Calculated properties

Mg2PtSi in #194
functional: r2SCAN+rVV10
density: 6.76 g/cm³
energy above competing phases: -19 meV/atom
cohesive energy: 4.28 eV/atom
states at Fermi level: 0.20 per eV per atom

K2MnPdF6 in #14
functional: r2SCAN+U
volume: 14.9 Å³ per atom

BiCdO2I in I4mm
functional: r2SCAN+rVV10
density: 7.83 g/cm³
cohesive energy: 3.37 eV/atom

LuIrIn5 in I4mm, no spin
functional: r2SCAN meta-GGA
shear modulus: 31.4 GPa
Young's modulus: 82.8 GPa

Ce2Rh3Ga in #166
functional: r2SCAN meta-GGA
density: 10.10 g/cm³
cohesive energy: 5.40 eV/atom
states at Fermi level: 0.88 per eV per atom

TcBr4 (technetium(IV) bromide) in #13
functional: HSE06 hybrid DFT
calculated least direct gap: 2.26 eV

NbOI2 in C2
functional: r2SCAN+rVV10
net magnetic moment: 0.00 μB per atom

Ti3V2P3 in #193
functional: DFT (PBE)
net magnetic moment: 0.00 μB per atom